When the aqueous equilibrium [WO3(OH)]⁻ + C4H6O6 ⇌ [WO2(C4H4O6)(OH)]⁻ + H2O (ligand, in any protonation state: L-tartrate) is calculated with r2SCAN-D4/SMD//B3LYP-D4 with no outer waters (remark: not checked against measurements, and ωB97M-V/SMD's mean absolute error on binding constants is 8.1 log units), the log10 equilibrium constant (25 °C) is 7.3.

We ran ωB97M-V/SMD//B3LYP-D4 with 12 explicit outer waters on the aqueous equilibrium [Zr(OH)4(H2O)2] + H4SiO4 ⇌ [Zr(H3SiO4)(OH)3(H2O)2] + H2O (ligand, in any protonation state: silicate) (remark: not checked against measurements, and ωB97M-V/SMD's mean absolute error on binding constants is 1.8 log units) and found that its log10 equilibrium constant (25 °C) is 4.9 and its standard reaction Gibbs energy at 25 °C is -27.8 kJ/mol.

When [Hf(OH)4(H2O)2](aq) + HSO4⁻(aq) + H⁺(aq) ⇌ [Hf(SO4)(OH)2(H2O)3](aq) + H2O (ligand, in any protonation state: sulfate) is calculated with ωB97M-V/C-PCM//B3LYP-D4 with no outer waters and a literature proton hydration energy (remark: not checked against measurements, and ωB97M-V/SMD's mean absolute error on binding constants is 8.1 log units), the log10 equilibrium constant (25 °C) is 8.7.

We ran ωB97M-V/C-PCM//B3LYP-D4 with no outer waters on the aqueous equilibrium [Zr(OH)2(H2O)6]²⁺ + C6H8O7 ⇌ [Zr(C6H6O7)(H2O)5]²⁺ + 3 H2O (ligand, in any protonation state: citrate) (remark: not checked against measurements, and ωB97M-V/SMD's mean absolute error on binding constants is 8.1 log units) and found that its log10 equilibrium constant (25 °C) is 10.7.

When the reaction of [Sn(OH)4(H2O)2] with C2H2O4 in water to give [Sn(C2O4)(OH)2(H2O)2] and 2 H2O (ligand, in any protonation state: oxalate) is calculated with ωB97M-V/SMD//B3LYP-D4 with 12 explicit outer waters (remark: not checked against measurements, and ωB97M-V/SMD's mean absolute error on binding constants is 1.8 log units), the log10 equilibrium constant (25 °C) is 7.7 and the standard reaction Gibbs energy at 25 °C is -44.1 kJ/mol.

We ran r2SCAN-D4/SMD//B3LYP-D4 with no outer waters on the reaction of [Ti(OH)4(H2O)2] with C5H9NO2 in water to give [Ti(C5H8NO2)(OH)3(H2O)] and 2 H2O (ligand, in any protonation state: L-prolinate) (remark: not checked against measurements, and ωB97M-V/SMD's mean absolute error on binding constants is 8.1 log units) and found that its log10 equilibrium constant (25 °C) is 5.9.

We ran ωB97M-V/C-PCM//B3LYP-D4 with no outer waters on the aqueous equilibrium [SiO(OH)3]⁻ + C2H4O2 ⇌ [Si(C2H3O2)(OH)4]⁻ (ligand, in any protonation state: acetate) (remark: not checked against measurements, and ωB97M-V/SMD's mean absolute error on binding constants is 8.1 log units) and found that its log10 equilibrium constant (25 °C) is 3.3.

We ran DLPNO-CCSD(T)/CBS//B3LYP-D4 plus ωB97M-V/SMD solvation with no outer waters on the reaction [Hf(OH)6]²⁻ + H4SiO4 ⇌ [Hf(H3SiO4)(OH)5]²⁻ + H2O in aqueous solution (ligand, in any protonation state: silicate) (remark: not checked against measurements, and ωB97M-V/SMD's mean absolute error on binding constants is 8.1 log units) and found that its log10 equilibrium constant (25 °C) is 8.6.

When the reaction [MoO2(OH)2(H2O)] + C6H5NO2 ⇌ [MoO2(C6H4NO2)(OH)(H2O)] + H2O in aqueous solution (ligand, in any protonation state: picolinate) is calculated with ωB97M-V/SMD//B3LYP-D4 with no outer waters (remark: not checked against measurements, and ωB97M-V/SMD's mean absolute error on binding constants is 8.1 log units), the log10 equilibrium constant (25 °C) is 5.2 and the standard reaction Gibbs energy at 25 °C is -29.5 kJ/mol.

We ran ωB97M-V/SMD//B3LYP-D4 with no outer waters on [AsO2(OH)2]⁻ + C4H6O6 = [As(C4H3O6)(OH)3]⁻ + H2O (aqueous) (ligand, in any protonation state: L-tartrate) (remark: not checked against measurements, and ωB97M-V/SMD's mean absolute error on binding constants is 8.1 log units) and found that its log10 equilibrium constant (25 °C) is 4.6 and its standard reaction Gibbs energy at 25 °C is -26.0 kJ/mol.

When the aqueous equilibrium [SiO(OH)3]⁻ + C6H6O3 ⇌ [Si(C6H5O3)(OH)4]⁻ (ligand, in any protonation state: maltolate) is calculated with ωB97M-V/C-PCM//B3LYP-D4 with no outer waters (remark: not checked against measurements, and ωB97M-V/SMD's mean absolute error on binding constants is 8.1 log units), the log10 equilibrium constant (25 °C) is -0.2.

When the reaction of [TaO(OH)3(H2O)2] with C4H7NO4 in water to give [Ta(C4H5NO4)(OH)3] and 3 H2O (ligand, in any protonation state: iminodiacetate) is calculated with ωB97M-V/SMD//B3LYP-D4 with 12 explicit outer waters plus a DLPNO-CCSD(T) correction found without them (remark: not checked against measurements, and ωB97M-V/SMD's mean absolute error on binding constants is 1.8 log units), the log10 equilibrium constant (25 °C) is 2.1.

When the reaction [Ge(OH)5]⁻ + Cl⁻ + H⁺ ⇌ [GeCl(OH)4]⁻ + H2O in aqueous solution is calculated with LC-ωPBE-D3(BJ)/SMD//B3LYP-D4 with no outer waters and a literature proton hydration energy (remark: not checked against measurements, and ωB97M-V/SMD's mean absolute error on binding constants is 8.1 log units), the log10 equilibrium constant (25 °C) is 13.2.

When the ligand exchange [Ge(OH)6]²⁻ + H4SiO4 → [Ge(H2SiO4)(OH)4]²⁻ + 2 H2O in water (ligand, in any protonation state: silicate) is calculated with LC-ωPBE-D3(BJ)/SMD//B3LYP-D4 with no outer waters (remark: not checked against measurements, and ωB97M-V/SMD's mean absolute error on binding constants is 8.1 log units), the log10 equilibrium constant (25 °C) is 7.6.

When the aqueous equilibrium [Zr(H3SiO4)(OH)3(H2O)2] + H4SiO4 ⇌ [Zr(H3SiO4)2(OH)2(H2O)3] (ligand, in any protonation state: silicate) is calculated with ωB97M-V/SMD//B3LYP-D4 with no outer waters (remark: not checked against measurements, and ωB97M-V/SMD's mean absolute error on binding constants is 8.1 log units), the log10 equilibrium constant (25 °C) is -0.4 and the standard reaction Gibbs energy at 25 °C is 2.1 kJ/mol.

When the aqueous equilibrium [Ta(C2H3O2)(OH)4(H2O)] + C2H4O2 ⇌ [Ta(C2H3O2)2(OH)3] + 2 H2O (ligand, in any protonation state: acetate) is calculated with DLPNO-CCSD(T)/CBS//B3LYP-D4 plus ωB97M-V/SMD solvation with no outer waters (remark: not checked against measurements, and ωB97M-V/SMD's mean absolute error on binding constants is 8.1 log units), the log10 equilibrium constant (25 °C) is 2.1.